First-principles data

MgHg [Pm-3m] | r2SCAN meta-GGA | lattice constant a 3.450 Å [experiment: a = 3.448 Å (B2)]